First-principles data

HISS run on ordered Zr0.5Ti2.5Sn (space group I4/mmm) (remark: doubtful: the cell and its end members may not have kept one structure) finished: mixing energy relative to Ti3Sn and Zr3Sn in the Pm-3m structure = 30.12 meV per atom